First-principles data

CdBeSeTe (P3m1, trigonal) by r2SCAN meta-GGA (remark: doubtful: it includes the strain energy of another functional's geometry) -> formation energy -0.46 eV/atom
ZrMoN2 (P-6m2, hexagonal) by DFT (PBEsol) -> volume 12.6 Å³/atom
Ni3TlTe3 (P63/m, hexagonal) by SevenNet-l3i5 (machine-learned potential) -> bulk modulus 33 GPa
Cd6ZnS7 (I-4m2, tetragonal), -3% biaxial (110) strain at constant perpendicular cell length by DFT (PBE) -> hole mass (harmonic mean over directions) 0.336 m_e
Ge5SiC2 (R3m, rhombohedral) by r2SCAN meta-GGA -> density of states within about 0.2 eV of the Fermi level 0.092 states/eV per atom
CdZnS2 (R3m, rhombohedral) by Stillinger-Weber (force field) -> volume 22.2 Å³/atom
Mo2Co (Fm-3m), at 4 GPa by rev-vdW-DF2 -> density of states within about 0.2 eV of the Fermi level 1.284 states/eV per atom
In2AlGaO6 (Imm2) by PBE0@PBE -> calculated smallest direct gap 4.473 eV
Sn2PbSiO8 (P2, monoclinic) by r2SCAN meta-GGA -> formation energy -1.77 eV/atom
TaNbC (P3m1, trigonal), under biaxial strain of +4.5% in the (10-10) plane by rSCAN (remark: doubtful: the k-mesh, or the interpolation on it, may be too coarse) -> density of states within about 0.2 eV of the Fermi level 0.280 states/eV per atom
Nb2AlCN2 (I4mm, tetragonal) by SevenNet-l3i5 (machine-learned potential) -> bulk modulus 273 GPa
Ba2SnGeF12 (C2/m, monoclinic) by DFT (PBEsol) -> hole mass (harmonic mean over directions) 3.206 m_e
Co3Cu3Sb2 (P4mm, tetragonal) by PET-OMat-S (machine-learned potential) (remark: without LO-TO splitting) -> highest zone-center phonon frequency 238 cm-1
Pt3PdGeSi3 (Pm, monoclinic), under biaxial strain of -3% in the (010) plane by PET-OMAD-S (machine-learned potential) -> energy relative to the unstrained cell 15.47 meV/atom, mean in-plane stress, positive in tension -5.441 GPa
Cu2HgSiSe4 (I-4, tetragonal), under biaxial strain of -2.4% in the (001) plane by DFT (PBE) (remark: doubtful) -> mean in-plane stress, positive in tension -1.635 GPa
TaMo2ReS8 (Pmm2, orthorhombic), under biaxial strain of +1% in the (010) plane by PBE+D3(BJ) -> calculated band gap 0.53 eV
HfPtSe4 (P2/m) by r2SCAN meta-GGA -> calculated band gap 0.24 eV
fluorite-type lanthanum dihydride by DFT (PBEsol) (remark: without LO-TO splitting) -> highest zone-center phonon frequency 962 cm-1
MoSe2 (molybdenum diselenide), two-dimensional crystal by DFT (PBEsol) -> calculated band gap 1.57 eV
AgInSe2 (silver indium selenide) (I4/mcm, tetragonal) by RPBE (remark: doubtful) -> density of states within about 0.2 eV of the Fermi level 0.023 states/eV per atom
Hf3Nb3C2N4 (C2/m, monoclinic), C2/m chemical order, 33% hetero-pairs by r2SCAN meta-GGA -> formation energy -1.42 eV/atom
wurtzite gallium phosphide (P63mc, hexagonal) by DFT (PBEsol) (remark: doubtful) -> mean electronic relative permittivity 10.37, long-wavelength refractive index (mean over directions) 3.220; vs experiment: GaP (F-43m): refractive index 3.31; GaP (cubic, F-43m): electronic permittivity 9.1
CaMg4Sc (F-43m) by MACE-MPA-0 (machine-learned potential) -> shear modulus (Hill average) 23.25 GPa, Young's modulus (Hill average) 57.48 GPa, elastic constant C11 61.70 GPa, elastic constant C12 23.66 GPa, elastic constant C44 26.58 GPa
TiSSe, two-dimensional crystal by DFT (PBEsol) -> mean distance to the nearest neighbour 2.443 Å, height between the outermost atoms 2.973 Å, lattice constant a 3.412 Å, mean distance from the Ti site to its 6 nearest neighbours 2.470 Å